Computed values

Crystal	Space group	Functional	Result
Na2Cr3NbSe8	P2/m, monoclinic	r2SCAN	electron density-of-states effective mass 3.2 mₑ; effective density of states in the conduction band at 300 K 1.4e+20 cm^-3; E(next same-spin CB) − E(lowest CB) 0.05 eV; hole eff. mass 0.48 mₑ; mh* (DOS) 1.5 mₑ; effective density of states for holes at T = 300 K 4.5e+19 cm^-3
Y2MgRhO6	R3	r2SCAN	electron density-of-states effective mass 7.3 mₑ; effective density of states in the conduction band at 300 K 4.9e+20 cm^-3; E(next same-spin CB) − E(lowest CB) 2.26 eV; hole eff. mass 3.7 mₑ; mh* (DOS) 3.4 mₑ; effective density of states for holes at T = 300 K 1.6e+20 cm^-3
Li2MnSnS4	Pc, monoclinic	r2SCAN	electron density-of-states effective mass 2.1 mₑ; effective density of states in the conduction band at 300 K 7.5e+19 cm^-3; E(next same-spin CB) − E(lowest CB) 0.07 eV; hole eff. mass 4.9 mₑ; mh* (DOS) 3.5 mₑ; effective density of states for holes at T = 300 K 1.7e+20 cm^-3
Tl3Mg2NpSe6	C2/m	r²SCAN+rVV10	electron density-of-states effective mass 4.7 mₑ; effective density of states in the conduction band at 300 K 2.5e+20 cm^-3; E(next same-spin CB) − E(lowest CB) 0.26 eV; hole eff. mass 1.2 mₑ; mh* (DOS) 3.2 mₑ; effective density of states for holes at T = 300 K 1.4e+20 cm^-3
TlZnInCl6	P312	r²SCAN+rVV10	electron density-of-states effective mass 2.9 mₑ; effective density of states in the conduction band at 300 K 1.2e+20 cm^-3; ΔE to next CB 0.91 eV; hole eff. mass 0.83 mₑ; mh* (DOS) 1.4 mₑ; effective density of states for holes at T = 300 K 4e+19 cm^-3
Tl3Nd3NpS8	R-3m, rhombohedral	r²SCAN+rVV10	electron density-of-states effective mass 5.3 mₑ; effective density of states in the conduction band at 300 K 3e+20 cm^-3; E(next same-spin CB) − E(lowest CB) 0.03 eV; hole eff. mass 0.43 mₑ; mh* (DOS) 0.45 mₑ; effective density of states for holes at T = 300 K 7.6e+18 cm^-3
PbY2O4	Fd-3m	r2SCAN	electron density-of-states effective mass 6.7 mₑ; effective density of states in the conduction band at 300 K 4.4e+20 cm^-3; ΔE to next CB 0.00 eV; hole eff. mass 2.2 mₑ; mh* (DOS) 12 mₑ; effective density of states for holes at T = 300 K 1e+21 cm^-3
AcMg2NbN4	Pmn21	r2SCAN	electron density-of-states effective mass 0.60 mₑ; effective density of states in the conduction band at 300 K 1.2e+19 cm^-3; ΔE to next CB 0.69 eV; hole eff. mass 1.8 mₑ; mh* (DOS) 4.0 mₑ; effective density of states for holes at T = 300 K 2e+20 cm^-3
RbLiZnSe2	I-4m2, tetragonal	r2SCAN	electron density-of-states effective mass 0.22 mₑ; effective density of states in the conduction band at 300 K 2.7e+18 cm^-3; ΔE to next CB 1.40 eV; hole eff. mass 1.5 mₑ; mh* (DOS) 6.1 mₑ; effective density of states for holes at T = 300 K 3.7e+20 cm^-3
C16H24CdN8O8	P-1, triclinic	r²SCAN+rVV10	electron density-of-states effective mass 5.0 mₑ; effective density of states in the conduction band at 300 K 2.8e+20 cm^-3; ΔE to next CB 0.08 eV; hole eff. mass 5.5 mₑ; mh* (DOS) 6.2 mₑ; effective density of states for holes at T = 300 K 3.9e+20 cm^-3
CsKAl2Cl8	R-3, rhombohedral	r²SCAN+rVV10	electron density-of-states effective mass 0.44 mₑ; effective density of states in the conduction band at 300 K 7.4e+18 cm^-3; ΔE to next CB 1.35 eV; hole eff. mass 9.6 mₑ; mh* (DOS) 14 mₑ; effective density of states for holes at T = 300 K 1.3e+21 cm^-3
MnZrSe3	P21/m, monoclinic	r²SCAN+rVV10	electron density-of-states effective mass 1.3 mₑ; effective density of states in the conduction band at 300 K 3.6e+19 cm^-3; E(next same-spin CB) − E(lowest CB) 0.33 eV; hole eff. mass 0.71 mₑ; mh* (DOS) 1.6 mₑ; effective density of states for holes at T = 300 K 5e+19 cm^-3
YAuGeTe3	P21/m, monoclinic	r²SCAN+rVV10	electron density-of-states effective mass 0.50 mₑ; effective density of states in the conduction band at 300 K 9e+18 cm^-3; ΔE to next CB 0.26 eV; hole eff. mass 0.42 mₑ; mh* (DOS) 1.6 mₑ; effective density of states for holes at T = 300 K 5.2e+19 cm^-3
BaCdAs2O7	P-1	r2SCAN	electron density-of-states effective mass 0.41 mₑ; effective density of states in the conduction band at 300 K 6.7e+18 cm^-3; ΔE to next CB 2.14 eV; hole eff. mass 2.7 mₑ; mh* (DOS) 6.0 mₑ; effective density of states for holes at T = 300 K 3.7e+20 cm^-3
Rb3YF6	Fm-3m, cubic	r2SCAN	electron density-of-states effective mass 0.54 mₑ; effective density of states in the conduction band at 300 K 1e+19 cm^-3; ΔE to next CB 2.52 eV; hole eff. mass 2.1 mₑ; mh* (DOS) 33 mₑ; effective density of states for holes at T = 300 K 4.7e+21 cm^-3
K2MgZn2Se4	C2/m	r²SCAN+rVV10	electron density-of-states effective mass 0.23 mₑ; effective density of states in the conduction band at 300 K 2.8e+18 cm^-3; ΔE to next CB 0.61 eV; hole eff. mass 1.1 mₑ; mh* (DOS) 4.0 mₑ; effective density of states for holes at T = 300 K 2e+20 cm^-3
AgTeO4	Pca21, orthorhombic	r2SCAN	electron density-of-states effective mass 3.8 mₑ; effective density of states in the conduction band at 300 K 1.9e+20 cm^-3; E(next same-spin CB) − E(lowest CB) 0.00 eV; hole eff. mass 2.2 mₑ; mh* (DOS) 2.3 mₑ; effective density of states for holes at T = 300 K 8.8e+19 cm^-3
RbY3F10	Fm-3m, cubic	r2SCAN	electron density-of-states effective mass 1.3 mₑ; effective density of states in the conduction band at 300 K 3.6e+19 cm^-3; ΔE to next CB 0.80 eV; hole eff. mass 20 mₑ; mh* (DOS) 23 mₑ; effective density of states for holes at T = 300 K 2.7e+21 cm^-3
ScGeTaO6	P42nm, tetragonal	r2SCAN	electron density-of-states effective mass 1.6 mₑ; effective density of states in the conduction band at 300 K 4.9e+19 cm^-3; ΔE to next CB 1.09 eV; hole eff. mass 1.9 mₑ; mh* (DOS) 1.9 mₑ; effective density of states for holes at T = 300 K 6.7e+19 cm^-3
Fr2NaAlH6	Fm-3m, cubic	r2SCAN	electron density-of-states effective mass 0.37 mₑ; effective density of states in the conduction band at 300 K 5.7e+18 cm^-3; ΔE to next CB 3.68 eV; hole eff. mass 2.4 mₑ; mh* (DOS) 4.3 mₑ; effective density of states for holes at T = 300 K 2.2e+20 cm^-3
Ba7EuIr2O12	R32, rhombohedral	r2SCAN	electron density-of-states effective mass 9.2 mₑ; effective density of states in the conduction band at 300 K 7e+20 cm^-3; E(next same-spin CB) − E(lowest CB) 0.01 eV; hole eff. mass 16 mₑ; mh* (DOS) 8.9 mₑ; effective density of states for holes at T = 300 K 6.6e+20 cm^-3
MnSnO3	R-3c, rhombohedral	r²SCAN+U	electron density-of-states effective mass 0.27 mₑ; effective density of states in the conduction band at 300 K 3.5e+18 cm^-3; E(next same-spin CB) − E(lowest CB) 2.52 eV; hole eff. mass 3.1 mₑ; mh* (DOS) 6.7 mₑ; effective density of states for holes at T = 300 K 4.3e+20 cm^-3
KAlWO5	C2/c, monoclinic	r2SCAN	electron density-of-states effective mass 4.9 mₑ; effective density of states in the conduction band at 300 K 2.7e+20 cm^-3; ΔE to next CB 0.14 eV; hole eff. mass 4.5 mₑ; mh* (DOS) 7.7 mₑ; effective density of states for holes at T = 300 K 5.3e+20 cm^-3
Ba2SrZn3F12	R-3m	r2SCAN	electron density-of-states effective mass 0.51 mₑ; effective density of states in the conduction band at 300 K 9.2e+18 cm^-3; ΔE to next CB 1.47 eV; hole eff. mass 2.2 mₑ; mh* (DOS) 4.7 mₑ; effective density of states for holes at T = 300 K 2.6e+20 cm^-3